Calculated properties

monoclinic NaLiW2O4 (C2/m), [010] axis strained by +4.5%, remaining dimensions unchanged; DFT (PBEsol) (remark: doubtful); strain energy per atom 23.29 meV atom⁻¹
BaSrTi2O6 (Pm), -1.5% uniaxial strain along [100]; DFT (PBE); strain energy per atom 0.517 meV atom⁻¹; applied uniaxial stress (σ > 0 for tension) -0.826 GPa
WMo3N4 (P-6m2), +1.2% shear strain between [11-20] and [1-100]; PET-OMAD-S (machine-learned potential); strain energy per atom 0.726 meV atom⁻¹; stress in shear 1.995 GPa
monoclinic TiWO5 (Pm), [001] axis strained by -3.6%, remaining dimensions unchanged; PET-MAD-S 1.6 (machine-learned potential); strain energy per atom 7.512 meV atom⁻¹; applied uniaxial stress (σ > 0 for tension) -6.407 GPa
monoclinic In2GeSiO7 (Cm), (001) in-plane biaxial strain of +0.8%; DFT (PBEsol); strain energy per atom 0.644 meV atom⁻¹; average in-plane stress (tensile positive) 1.272 GPa
double perovskite LiSr2ReO6 (Fm-3m), +1% strain applied along the [111] axis; r2SCAN+SOC; strain energy per atom 0.664 meV atom⁻¹; applied uniaxial stress (σ > 0 for tension) 1.761 GPa
hexagonal SiGe (P63mc), (11-20) in-plane biaxial strain of -3%; PET-OMAD-S (machine-learned potential); strain energy per atom 18.76 meV atom⁻¹; average in-plane stress (tensile positive) -4.701 GPa
monoclinic Sn2GeSi5 (Pm), (100) in-plane biaxial strain of +4.5%; GFN1-xTB (tight binding); strain energy per atom 38.78 meV atom⁻¹; average in-plane stress (tensile positive) 5.217 GPa